Task: estimate the PBEsol0 result for ordered BaS₀.₅Te₀.₅ [R3m, #160].
Answer: calculated energy gap 3.0 eV

Task: estimate the HISS result for VCr₃Se₅S [P1, #1].
Answer: effective mass of electrons 0.35 m0

Q: What does DD-r²SCANH give for ordered CaS₀.₂₅Se₀.₇₅ [Pmmm, #47]?
A: The calculated Eg (direct) is 3.770 eV.

Q: What does optB88-vdW give for Ti₃Pd₅ [P4/mmm, #123] (+1.6% equibiaxial strain in (110))?
A: The electronic DOS in a window of about ±0.2 eV centered on the Fermi energy is 0.775 states/eV per atom.

Task: estimate the MACE-MPA-0 (machine-learned potential) result for Zn₂CoSn [P6₃/mmc, #194].
Answer: C44 31.31 GPa, ν_VRH 0.354, aggregate compressional wave velocity VP 4.351 km s⁻¹, isotropic aggregate VS 2.066 km s⁻¹ and Debye temperature from elastic constants 276.5 K

Q: What does r²SCAN+rVV10 give for TlBr2I [C2/m]?
A: The effective mass of electrons is 0.47 m0.

Q: What does PBEsol give for MgHgO2 [R-3m] (remark: without LO-TO splitting)?
A: The top zone-centre optical mode is 665 1/cm.

Task: estimate the PET-OMat-S (machine-learned potential) result for MoFe₈ [I4/mmm, #139].
Answer: volume 12 Å3/atom

Task: estimate the HSE06 result for TiAg₅ [P4/mmm, #123] (remark: doubtful: a missing or small moment may come from starting with too little spin, or none).
Answer: electronic DOS in a window of about ±0.2 eV centered on the Fermi energy 0.503 states/eV per atom

Task: estimate the PBEsol result for Y₂TiInN [P4/mmm, #123].
Answer: calculated energy gap 0.0 eV

Q: What does PBEsol give for Ba₂SrCaTa₂O₉ [P3̄m1, #164]?
A: The C44 is 83.77 GPa, the max. Γ phonon freq. (computed cell) is 839.5 1/cm, the ν_VRH is 0.278, the aggregate compressional wave velocity VP is 5.698 km s⁻¹, the isotropic aggregate VS is 3.159 km s⁻¹ and the Debye temperature from elastic constants is 432.1 K.

Q: What does HSE06 give for Ba₆NaCd₂In₃ [Immm, #71] (+2% equibiaxial strain in (010))?
A: The electronic DOS in a window of about ±0.4 eV centered on the Fermi energy is 0.722 states/eV per atom, the E_strain is 3.008 meV/atom and the average of the two in-plane principal stresses (tension taken as positive) is 0.552 GPa.